Computed values

detailed balance with unit sticking on RPBE//rev-vdW-DF2 run on SiH2I2(ads) on HfSi(210) (Si-term., b < c < a) (remark: the same calculation in rev-vdW-DF2 missed its lab check on binding energies; some starts fell apart, so it may be short-lived) finished: log10 of the rate constant for desorption in s⁻¹ at 200 °C = 7.7, log10 of the rate constant for desorption in s⁻¹ at 300 °C = 9.4, log10 of the rate constant for desorption in s⁻¹ at 400 °C = 10.5
HSE06 on r²SCAN geometries run on indium zinc oxide (amorphous, 2 In per 1 Zn), O atom (bonded to 3 In at 2.07 to 2.11 Å), defect-free, quenched sample 2 (remark: such values missed their lab check; a learned potential made the glass) finished: ¹⁷O quadrupole coupling C_Q (eQV_zz/h) = 2.86 MHz
HSE06 on r²SCAN geometries run on am-InGaZnO4, O atom (bonded to 3 In and 1 Zn at 2.11 to 2.35 Å), defect-free, quenched sample 1 (remark: such values missed their lab check; a learned potential made the glass) finished: ¹⁷O quadrupole coupling C_Q (eQV_zz/h) = -1.94 MHz
RPBE on r²SCAN geometries run on TaSi2 in P6_222, Sb replacing Si at a stacking fault with (0001) fault plane, with a shift of 1/6[2-1-10] (remark: not checked against measurements) finished: segregation energy at the site closest to the fault plane (negative = bound) = -0.208 eV, ΔE_seg (most favorable site near the fault, negative = segregation favored) = -0.498 eV
HSE06 on r²SCAN geometries run on amorphous Ga-Zn oxide (Ga:Zn = 2:1), O atom (neighbours Ga at 1.86 Å (which has 4 O), Ga at 1.93 Å (5 O), Ga at 1.99 Å (4 O); 2.18 Å from the defect) at an O vacancy holding one H (charge -1; as H on metal; the missing O was bonded to 3 Ga; nearest metals Ga at 1.9 Å, Ga at 1.9 Å, Ga at 2.3 Å, Zn at 3.2 Å and Ga at 3.3 Å) (remark: such values missed their lab check; a learned potential made the glass; metals trap two of the electrons, and in HSE06 such forms are almost never as stable as charge +1) finished: ¹⁷O quadrupole coupling C_Q (eQV_zz/h) = 6.23 MHz, asymmetry parameter of the nuclear quadrupole interaction = 0.43
transition-state theory on r²SCAN+rVV10 run on bare W(110) surface, reaction [C2H6N]* + HfCp2Me2 → Me* + [C2H6N]Hf(C5H5)2Me (HfCp2Me2 = bis(cyclopentadienyl)dimethylhafnium) at a full inhibitor layer of bis(dimethylamino)dimethylsilane (bound by SiMe2(NMe2)2 → SiC4H12N* + C2H6N*; 1.3 per nm²), 1.48 nm² cell, gas at 10 Pa (remark: not checked against measurements; with estimated vibrations) finished: log10 k in s⁻¹ for the product desorption step at 250 °C = 11.6, lg of the reactive collision probability at the surface at 250 °C = -19.5
harmonic transition-state theory on optB88-vdW//rev-vdW-DF2 run on reaction CoCp(CO)2* → Co(cyclo[CCHCHCHCH])(CO)2* + H* on Al/Co-terminated CoAl(110) (remark: the same calculation in rev-vdW-DF2 missed its lab check on barriers; it probably has a faster way to split) finished: log10 of the reverse rate constant in s⁻¹ at 300 °C, per site at unit coverages = 6.8, log10 of the reactive sticking coefficient at 300 °C = 0.0
LAK + Boltzmann transport with a constant mean free path run on Pt3Sb in I4/mmm, r2SCAN structure (remark: not checked against measurements) finished: relative resistivity change in a transverse magnetic field (orbital effect, averaged over three axes, B times mean free path of 100 T nm) = 0.99 %, relative resistivity change in a transverse magnetic field (orbital effect, averaged over three axes, B times mean free path of 1000 T nm) = 48 %, longitudinal orbital magnetoresistance Δρ/ρ at Bℓ = 100 T nm, averaged over three axes = 0.20 %, longitudinal orbital magnetoresistance Δρ/ρ at Bℓ = 1000 T nm, averaged over three axes = 5.0 %
RPBE on r²SCAN geometries run on amorphous Ta39Al14N47 with one Ta atom replaced by Rh, mean over sites (remark: not checked against measurements; a learned potential made the glass; some hops don't start from their lowest state; only 2 sites gave a value; sites were chosen for an easy hop of the host's atom) finished: vacancy binding energy, E_b, with a neighbouring Ta vacancy (positive if attractive) = -0.94 eV, ΔQ relative to Ta self-diffusion (ΔE_m − E_b, vacancy mechanism, E_b > 0 for attraction) = 0.77 eV
PBEsol + Kubo-Greenwood run on structurally amorphous ZrAl, melt-quenched, atoms at rest (remark: the same calculation in r2SCAN missed its lab check on glasses; a learned potential made the glass) finished: residual dc resistivity = 181 μΩ cm
transition-state theory with Eckart tunneling on r²SCAN-D4//ωB97X-D3(BJ) run on gas-phase reaction MoH2Cp2 + Si(NH2)3 → MoHCp2 + SiH(NH2)3, second reactant: a molecular model of a K centre, which is a threefold Si with an unpaired electron; surface modeled: silicon nitride (remark: not checked against measurements; overstated, as the saddle lies below the reactants) finished: log10 of the bimolecular rate constant in cm³/(molecule·s) at 100 °C (high-pressure limit) = -10.7, log10 of the bimolecular rate constant in cm³/(molecule·s) at 200 °C (high-pressure limit) = -11.7, log10 of the bimolecular rate constant in cm³/(molecule·s) at 300 °C (high-pressure limit) = -12.3, log10 of the bimolecular rate constant in cm³/(molecule·s) at 400 °C (high-pressure limit) = -12.7
RPBE//rev-vdW-DF2 run on reaction CF3C(O)2CHC(CF3)O* → hfac* + O* on Cu(111), hfac: hexafluoroacetylacetonate finished: intrinsic activation energy of the surface step, from the adsorbed reactant = 0.27 eV
r²SCAN+rVV10//rev-vdW-DF2 run on solid C4H14N2Si2 (SMILES CN(C)N1[SiH2]CC[SiH2]1), molecular crystal, space group P21/c, 4 formula units per primitive cell (remark: the same calculation in rev-vdW-DF2 missed its lab check on differences between like compounds; melting and decomposition are ignored) finished: decadic logarithm of the saturation pressure p_sat in Pa at -50 °C = -1.1, decadic logarithm of the saturation pressure p_sat in Pa at 0 °C = 2.0, decadic logarithm of the saturation pressure p_sat in Pa at 25 °C = 3.2, decadic logarithm of the saturation pressure p_sat in Pa at 50 °C = 4.1, T_sub at a vapor pressure of 1 Torr = 275 K
PBE0-D3(BJ)//ωB97X-D3(BJ) run on the gas-phase ion-pair formation e⁻ + SiMe3(NC4H8) → SiMe2(NC4H8)⁺ + CH3⁻ + e⁻, ligand: pyrrolidino (remark: not checked against measurements) finished: thermodynamic threshold (T = 0 K) = 9.12 eV
RPBE//rev-vdW-DF2 run on the reaction CHCCH* → CHC* + CH* on Si-terminated CoSi2(111) (remark: not checked against measurements) finished: reaction energy E_rxn, non-interacting separate adsorbates = 1.02 eV
optB88-vdW//rev-vdW-DF2 run on NO* on Si-terminated NbSi2(10-12) (remark: the same calculation in rev-vdW-DF2 missed its lab check on binding energies; the surface itself rearranges; some starts fell apart, so it may be short-lived) finished: harmonic Gibbs free energy of adsorption at 10 Pa and 200 °C = -1.62 eV, harmonic Gibbs free energy of adsorption at 10 Pa and 300 °C = -1.36 eV, harmonic Gibbs free energy of adsorption at 10 Pa and 400 °C = -1.11 eV
r²SCAN run on amorphous mixed oxide of indium, gallium and zinc in the atomic proportions 1:3:2, O atom (bonded to 1 In, 1 Ga and 1 Zn; 2.70 Å from the defect) at interstitial H (charge -1; as H on metal; nearest metals Zn at 1.7 Å, Zn at 1.7 Å, Zn at 2.4 Å, Zn at 3.1 Å and In at 3.1 Å) (remark: such values missed their lab check; a learned potential made the glass; usually not the lowest form at this charge) finished: ¹⁷O quadrupole coupling C_Q (eQV_zz/h) = 4.27 MHz, asymmetry parameter of the nuclear quadrupole interaction = 0.74
r²SCAN run on TiSi in Pnma, Si monovacancy (V_Si) (remark: not checked against measurements; uses lower magnetic states in which it wasn't relaxed) finished: migration volume for diffusion along [100] = 7.8 Å^3, effective attempt frequency ν* from the Vineyard formula, a direction = 18 THz, imaginary mode frequency at the transition state (absolute value), hop along a = 4.6 THz
r²SCAN run on monoclinic ZrO2, substitutional Ag impurity at the Zr site (Ag_Zr), charge -1 (remark: such values missed their lab check) finished: initial-state O 1s core-level binding energy shift relative to the pristine crystal for an atom 3.1 Å from the defect center = -0.06 eV, initial-state O 1s core-level binding energy shift relative to the pristine crystal for an atom 3.2 Å from the defect center = -0.10 eV
r²SCAN ΔSCF on r²SCAN+rVV10 geometries run on (2×2)-O/Ru(0001) (0.25 ML, hcp hollow), S atom (bonded to H and C, and to Ru of the surface; donating an H bond to O) of intact adsorbed HexSH, coverage 0.99 per nm² (remark: its lab check passed, but had no case like this) finished: Fermi-referenced S 2p3/2 XPS binding energy calibrated to a single measured peak = 163.34 eV
transition-state theory on RPBE//r²SCAN+rVV10 run on H-covered Si(110) surface, apart from the reacting sites, reaction PH3(g) → PH2* + H* (dissociative adsorption; PH2 goes to the Si atom and H to the Ge atom) at two bonded surface atoms (bare Si and bare Ge), 1.25 nm² cell (remark: r2SCAN+rVV10 missed its lab check on barriers) finished: log10 of the rate constant in s⁻¹ from the adsorbed state at 800 °C = 9.8
PBE0-D3(BJ) run on gaseous Pd(acac)2, acac: acetylacetonato finished: electric dipole moment = 0.00 D, orbital energy of the HOMO = -6.23 eV, calculated E_LUMO − E_HOMO = 5.05 eV, ZPVE = 596.9 kJ/mol, standard molar entropy at 298 K = 541 J/(mol K), harmonic vibrational frequency of the most intense IR band = 1638 cm^-1
PBEsol run on rutile TiO2, (110) film strained 50% of the way to the lattice of RhO2, space group Cmm2 (remark: not checked against measurements) finished: lowest Γ-point optical phonon frequency (24-atom cell, no LO-TO splitting) = 30 cm^-1, maximum zone-center optical frequency ω_max for the 24-atom cell excluding LO-TO splitting = 807 cm^-1
r²SCAN+rVV10 run on fluorinated wurtzite ZnO(0001) surface with an initial bridging F coverage of 5.6 nm⁻² and 2.8 O atoms per nm² each replaced by 2 F atoms, 1.08 nm² cell (remark: a rebuilt layer, which a real surface needn't reach; the polar slab has an unscreened field) finished: q_Zn from Bader analysis before modification, averaged over surface Zn that will bond to 1 added F = 1.31 e, mean net atomic charge (Bader) after modification, surface Zn with 1 added F neighbours = 1.36 e, pre-modification mean length of intact back-bonds to F and O at surface Zn sites that receive 1 added F = 1.997 Å, mean interatomic distance along the retained back-bonds between surface Zn bound to 1 newly introduced F and its F and O neighbours, following modification = 2.001 Å